DFT results

crystal  system  functional  stockholder (Hirshfeld) charge on Rh [e]  stockholder (Hirshfeld) charge on H [e]  Hirshfeld charge per F atom [e]  Hirshfeld ρs(Rh)  Hirshfeld ρs(H)  spin population (Hirshfeld) of each fluorine atom
gaseous RhHF2⁺  quartet, cation of: difluorohydridorhodium  ωB97X-D3(BJ)  1.09  0.13  -0.11  2.22  0.03  0.37